At the PBEsol level, Ni(Ti) in B11 TiAu (1 in every 16 substituted) shows a D(E) averaged from about 0.4 eV below to about 0.4 eV above E_F of 0.710 states/eV per atom. At the r²SCAN level, Ti(In)⁰ in tetragonal Ti₃Au₂In in P4/mmm (24-site supercell) shows a D(E) averaged from about 0.4 eV below to about 0.4 eV above E_F of 0.758 states/eV per atom, an electron spin polarization in an energy window around E_F of 13.75 % and a maximum local spin moment of 1.004 Bohr magnetons. At the PBEsol level, Zr substituting for Hf in CaHf2Ir2 in I4/mmm (1 in 10) shows a D(E) averaged from about 0.4 eV below to about 0.4 eV above E_F of 0.597 states/eV per atom. According to PBEsol, a neutral Ta vacancy (site 3 of 5) in Ta7NbC8 in P2/m (32-atom cell) has a D(E) averaged from about 0.4 eV below to about 0.4 eV above E_F of 0.297 states/eV per atom. According to PBEsol, triclinic Sc₄ZnPt₇ in P1 (two dopants in close proximity) has a D(E) averaged from about 0.4 eV below to about 0.4 eV above E_F of 0.362 states/eV per atom. At the LDA level, Ni(Ge)⁰ in tetragonal SrNiSn₂Ge in I4mm (25-site supercell) shows a D(E) averaged from about 0.4 eV below to about 0.4 eV above E_F of 0.434 states/eV per atom. At the LDA level, tetragonal LaPd₄Al₂ in I4/mmm shows a D(E) averaged from about 0.4 eV below to about 0.4 eV above E_F of 0.440 states/eV per atom. According to SOGGA, Zr(Ti) (14-fold site) in trigonal ordered Hf₀.₅Ti₁.₅Al in P3̄m1 (x_Zr = 11.1%) has a D(E) averaged from about 0.4 eV below to about 0.4 eV above E_F of 0.962 states/eV per atom.